According to HSE06, KBaCeTaO6 [F-43m] has a calculated smallest direct band-gap energy Eg,dir of 3.97 eV.